According to HSE06 on r²SCAN geometries, a Zn atom (bonded to 4 O; 3.96 Å from the defect) at interstitial H (charge -1; as H on metal; nearest metals Zn at 1.7 Å, Zn at 1.8 Å, Zn at 2.5 Å, Zn at 2.6 Å and Zn at 3.0 Å) in amorphous In-Zn mixed oxide with a molar In-to-Zn ratio of 1:3 (remark: such values missed their lab check; a learned potential made the glass; usually not the lowest form at this charge; includes a lasting rearrangement of the glass) has a ⁶⁷Zn quadrupole coupling C_Q (eQV_zz/h) of -16.6 MHz.
According to r²SCAN-D4//ωB97X-D3(BJ), the gas-phase ion-pair formation e⁻ + GaMe(NHMe) → Ga(NHMe)⁺ + CH3⁻ + e⁻ (remark: not checked against measurements) has an E_th (thermochemical, 0 K) of 9.04 eV.
At the r²SCAN-D4//ωB97X-D3(BJ) level, the gas-phase dissociative ionization e⁻ + AlMe2(OH) → AlMe(OH) + CH3⁺ + 2 e⁻ (remark: not checked against measurements) shows an E_th (thermochemical, 0 K) of 13.39 eV.
According to r²SCAN with semicore states, a Ga atom (bonded to 4 O at 1.83 to 1.90 Å) (the highest in coupling of 3 such) in amorphous Ga-Zn mixed oxide with a molar Ga-to-Zn ratio of 2:1 (defect-free, quenched sample 1) (remark: such values missed their lab check; a learned potential made the glass) has a ⁷¹Ga quadrupolar coupling constant C_Q of 10.2 MHz.
At the PBE0-D3(BJ)/SMD//B3LYP-D4 with no outer waters level, the reaction [WOF4(OH)]⁻ + HF ⇌ [WOF5]⁻ + H2O in aqueous solution (remark: not checked against measurements, and ωB97M-V/SMD's mean absolute error on binding constants is 8.1 log units) shows a base-10 logarithm of the equilibrium constant at 25 °C of 3.0.
According to transition-state theory on RPBE//r²SCAN+rVV10, the reaction AsH* → As* + H* (decomposition of an adsorbed fragment; the group's H moves to a surface Si atom that is three or more bonds from its site) bridging neighbouring atoms of two dimers in one row (Si and Si) on otherwise bare Si(001)-(2×1) (2.36 nm² cell) (remark: r2SCAN+rVV10 missed its lab check on barriers; the path was followed in a higher electronic state; the reference surface relaxed to a lower form) has a log10 of k in 1/s for the activated step at a temperature of 400 °C of 4.9, a log10 of k in 1/s for the activated step at a temperature of 600 °C of 6.8, a log10 of k in 1/s for the activated step at a temperature of 800 °C of 8.1 and a log10 of k in 1/s for the activated step at a temperature of 1000 °C of 8.9.
According to HSE06, Cd on Si's site in zinc-blende SiGe [F-43m] (an ordered alloy, net spin 2 μB at charge 0 and 1 μB at charge -1) (remark: the spin is unsure; such values missed their lab check) has a 1D effective phonon energy ħΩ, charge 0, 0/-1 CCD of 14 meV, a relaxation energy in charge state -1, from the equilibrium geometry of charge state 0 of 0.11 eV, a S (q = -1, from the q = 0 geometry) of 6.0, a 1D effective phonon energy ħΩ, charge -1, 0/-1 CCD of 18 meV and an emission FWHM at 0 K for electron capture in charge state 0 of 0.08 eV.
According to PBEsol ΔSCF on r²SCAN+rVV10 geometries, a surface Y atom (bonded to 5 O, and to Cl of the adsorbate; 0.8 Å below the adsorbate-free surface's top heavy atom; one of 3 alike) beside reacted MoO2Cl2 (split into ClMoO2 (on O and Y) and Cl (on Y)) on pristine bixbyite-type Y2O3(111) (coverage 0.52 per nm²) (remark: its lab check passed, but had no case like this; other products may be lower; less sure for a transition metal in a compound) has a ΔBE(Y 3d5/2) vs. the substrate peak of 0.12 eV.
According to PBE0-D3(BJ) on r²SCAN+rVV10 geometries, one Xe atom in amorphous SiO2 with one OH group per six Si atoms (Si36O75H6 model) (at one cell's lowest site, centred 3.08 Å from the nearest atom of the undisturbed glass, closest contact Xe to O 3.21 Å) (remark: not checked against measurements; the glass is a bond-switching model) has an incorporation energy relative to the isolated gas species (negative if bound) of -0.09 eV.
According to LAK ΔSCF on r²SCAN geometries, a Ga atom (with a share of the trapped electrons; neighbours O at 1.87, 1.89 and 1.96 Å; nearest metal In at 2.63 Å; 1.69 Å from the defect) at an O vacancy (charge 0; the missing O was bonded to 2 In and 1 Ga; nearest metals Ga at 1.7 Å, In at 1.9 Å, In at 2.7 Å, In at 3.5 Å and In at 3.6 Å) in amorphous InGaZnO4 (remark: not checked against measurements; a learned potential made the glass) has a Ga 2p core-level binding energy shift relative to the Ga average in the defect-free film of -0.65 eV.
At the optB88-vdW//rev-vdW-DF2 level, CH3C(CH3)NH on Si-terminated Mo3Si(110) (remark: the same calculation in rev-vdW-DF2 missed its lab check) shows an adsorption energy, with more negative values meaning stronger binding of -1.38 eV and a ΔE_f (vs. CH4(g), NH3(g), H2(g)) of 1.70 eV.
According to r²SCAN with a full core hole, an O atom (neighbours Ga at 1.81 Å (which has 4 O), In at 2.11 Å (5 O), In at 2.24 Å (6 O)) in amorphous oxide with a metal composition of In:Ga:Zn = 1:3:2 (defect-free, quenched sample 4, 1 eV broadening, energy scale calibrated to ZnO's measured peak) (remark: such values missed their lab check; a learned potential made the glass) has an O K-edge absorption onset at a cross section of 0.25 Mb of 531.27 eV, a spectral centroid E_c of the oxygen K-edge absorption in the range 528 to 548 eV of 538.20 eV, an O K-edge NEXAFS peak position (1st of 4) of 533.6 eV, an absorption peak position E_peak at the O K edge (peak 2 of 4) of 536.7 eV, an energy of the 3rd of 4 peaks in the O K-edge XAS spectrum of 539.3 eV and an O K-edge XAS peak position (4th of 4 peaks) of 543.6 eV.
At the RPBE//r²SCAN+rVV10 level, the reaction Sc(CH3)2* + F* + Al(CH3)3(g) → Sc(CH3)3* + AlF(CH3)2(g) at a top Sc atom (originally bonded to 5 F) on fivefold site of ScF3(100) (1.62 nm² cell) (remark: not checked against measurements) shows a reaction energy for uptake of the ligand of 0.86 eV.
At the r²SCAN+rVV10 level, hexafluorobutadiene adsorbed on bare rutile SnO2(110) (coverage 0.78 per nm², intact) (remark: not checked against measurements; electrons probably enter the slab's conduction band, so it's sensitive to the cell and method; a lower structure may have been missed; depends on the slab's thickness) shows an E_ad (negative values indicate attraction to the surface) of -2.86 eV.
According to B2GP-PLYP-D3(BJ)//ωB97X-D3(BJ), gaseous OsO2F⁻ (singlet, anion of: fluorodioxoosmium) has a ΔE_elec(triplet − singlet) of 0.45 eV.
At the r²SCAN-D4//ωB97X-D3(BJ) level, the gas-phase dissociative electron attachment e⁻ + SbH2(NEtMe) → SbH(NEtMe)⁻ + H (remark: not checked against measurements) shows an E_th (thermochemical, 0 K) of 1.47 eV.
According to RPBE//rev-vdW-DF2, the reaction Ni(Me-amd)2* → Ni(CH3NC(CH2)NCH3)(Me-amd)* + H* on Si-terminated NiSi2(111) (Me-amd: N,N'-dimethylacetamidinate) has a forward barrier E_a,fwd, referenced to the adsorbed reactant of 1.21 eV and a saddle-point energy with respect to the gaseous reactant of -0.65 eV.
At the optB88-vdW//rev-vdW-DF2 level, the reaction Ni(dmap)* + O* → Ni(CH3N(CH3)CH2C(CH3)O)* + OH* on Ni(111) (dmap: 1-dimethylamino-2-propoxide) (remark: this method puts whole depositions too far uphill) shows a reaction energy at infinite separation of the adsorbed species of 0.35 eV.
According to r2SCAN, an O atom (bonded to 2 In and 1 Zn; 3.83 Å from the defect) at interstitial H (charge +1; as a hydroxyl; nearest metals Ga at 2.4 Å, Zn at 2.5 Å, Ga at 3.1 Å, In at 3.2 Å and Zn at 3.7 Å) in amorphous oxide with a metal composition of In:Ga:Zn = 3:2:1 (remark: not checked against measurements; a learned potential made the glass; without the cell's charged background, about 0.2 eV higher per unit of positive charge; with the core hole its sign may differ) has an O 1s BE shift (initial state only) vs. mean O BE of the defect-free film of 0.17 eV and a ΔE_B(O 1s, initial state) with respect to the same site in the defect-free cell of 0.00 eV.
According to ωB97X-D3(BJ), the transition state of the gas-phase reaction Hf(MeCp)2(CH3)2 + B(OH)(OSiH3)2 → Hf(OB(OSiH3)2)(MeCp)(CH3)2 + MeCpH (singlet path; second reactant: a molecular model of boron's hydroxyl; surface modeled: silica; MeCpH: 1-methylcyclopentadiene) has an abs(ν_imag) of 1210 cm⁻¹ and a Hirshfeld fragment charge (first reactant) of 0.08 e.
At the rev-vdW-DF2 level, HCOOH* → COOH* + H* on EtCp-precovered Ru(0001) (1.3 EtCp/nm²) (1.59 nm² cell) (remark: not checked against measurements) shows a reaction energy at infinite separation of the adsorbed species of -0.91 eV.
According to r²SCAN+rVV10//rev-vdW-DF2, the reaction Al(CH3)2* + ScCl3* → Al(CH3)2Cl* + ScCl2* on Al/Sc-terminated Al3Sc(111) (remark: this method puts whole depositions too far uphill) has a reaction energy at infinite separation of the adsorbed species of 0.86 eV.
At the HSE06 level, a pair made of an O-on-C substitution and a C-on-Si antisite defect (O_C–C_Si) in zinc-blende silicon carbide (in its lowest form at each charge) (remark: not checked against measurements) shows a minimum principal component of the elastic dipole tensor, charge state +2, Fermi level at the valence band maximum (positive for expansion) of -21.4 eV, an intermediate principal component of the defect elastic dipole in charge state +2, Fermi energy at the valence-band maximum, positive for a defect that expands the host of -21.4 eV and a largest principal value of the elastic dipole tensor in charge state +2 with the Fermi level at the VBM (positive for lattice expansion) of 4.4 eV.
According to ωB97M-V//r²SCAN+rVV10, the reaction H* + H* → H2(g) (recombinative desorption) at two neighbouring top atoms (Ga-H and Ga-H) on H-precovered Al0.25Ga0.75N(0001) (H on three top atoms in four, 1.04 nm² cell) (remark: r2SCAN+rVV10 missed its lab check on barriers; one random arrangement of the alloy) has an activation barrier of 2.85 eV and an energy barrier of the reverse surface reaction, from adsorbed products of 0.43 eV.
At the rev-vdW-DF2 level, cyclo-CCCH2CHCHCHCHCH2 adsorbed on the Al/Ir-terminated IrAl(110) surface shows a total net Bader charge summed over the adsorbate atoms of -0.99 e, an adsorbate-induced work function change, one adsorbate per 1.02 nm² of -1.08 eV and an upper end of the adsorbate's harmonic vibrational spectrum of 3021 cm⁻¹.
According to r2SCAN, wurtzite AlN with Y on 41.7% of the cation sites (stress-free, one quasi-random Al28Y20N48 cell, single domain) (remark: not checked against measurements) has a piezoelectric modulus e33 of 2.24 C m⁻², a piezoelectric modulus e31 of -0.75 C m⁻², a piezoelectric modulus e15 of -0.39 C m⁻² and an e31,f of -2.13 C m⁻².
According to transition-state theory on HSE06-D3(BJ)//r²SCAN+rVV10, the reaction N-H* + Si(OEt)4 → N-Si(OEt)3* + EtOH (first ligand exchange) on β-Si3N4(0001) with 6.0 NH2 and 6.0 NH per nm² (1.50 nm² cell) (remark: r2SCAN+rVV10 missed its lab check on barriers; a higher saddle may lie on the way) has a log10(k/s⁻¹) from the adsorbed state at 100 °C of -3.1, a log10(k/s⁻¹) from the adsorbed state at 200 °C of 0.2, a log10(k/s⁻¹) from the adsorbed state at 300 °C of 2.3 and a log10(k/s⁻¹) from the adsorbed state at 400 °C of 3.8.
At the PBE0-D3(BJ) level, the gas-phase reaction Mg(Me-amd)2 + H2O → Mg(OH)(Me-amd) + HMe-amd (Me-amd: N,N'-dimethylacetamidinato) shows a size of the imaginary frequency along the reaction coordinate at the transition state of 76 cm⁻¹, a breaking O-H bond length in the transition state of 1.043 angstrom, a breaking Mg-N bond length in the transition state of 2.509 angstrom, a r‡(N···H), forming of 1.557 angstrom and a r‡(Mg···O), forming of 2.055 angstrom.
At the PBEsol (partly with r²SCAN force constants) + T-matrix and Boltzmann transport level, As on O's site in monoclinic HfO2 [P21/c] (threefold O site, charge -1, As relaxed off the site, no free-carrier scattering, 1e20 defects/cm³, 300 K, relaxation-time approximation) (remark: the same calculation in r2SCAN missed its lab check on dopants that give free carriers; the defect's scattering is probably a little low; the host's anharmonic force constants fit less well than usual) shows a phonon frequency at 50% cumulative lattice thermal conductivity of 2.0 THz and a cutoff phonon mean free path for 50% accumulation of κ_lat of 32 nm.
According to HSE06 on r²SCAN+rVV10 geometries, a freestanding anatase (I41/amd) TiO2 (112) slab with 2 cation layers (bare) (remark: not checked against measurements; the film left that phase as it relaxed, and what it became depends on the search) has a surface excess energy per unit area relative to the parent crystal, averaged over both sides of 0.616 J/m² and a vacuum-level difference ΔE_vac between the two sides (absolute value) of 0.00 eV.
According to rev-vdW-DF2, the surface step RhF6* + AlCl2* → RhF5* + AlCl2F* on the Al/Rh-terminated (110) face of RhAl (remark: this method puts whole depositions too far uphill) has a reaction energy at infinite separation of the adsorbed species of -3.94 eV.
At the r²SCAN + T-matrix and Boltzmann transport level, an interstitial Mg atom (Mg_i) in zinc-blende indium(III) phosphide [F-43m, #216] (charge +2, no free-carrier scattering, 1e20 defects/cm³) (remark: this method missed its lab check on dopants that give free carriers; the defect's scattering is probably a little low) shows an avg. phonon-defect relaxation rate 1/τ_def (f = 0.5 THz) of 0.017 ns⁻¹, an avg. phonon-defect relaxation rate 1/τ_def (f = 1 THz) of 0.61 ns⁻¹, an avg. phonon-defect relaxation rate 1/τ_def (f = 1.5 THz) of 12 ns⁻¹, an avg. phonon-defect relaxation rate 1/τ_def (f = 2 THz) of 59 ns⁻¹ and an avg. phonon-defect relaxation rate 1/τ_def (f = 3 THz) of 81 ns⁻¹.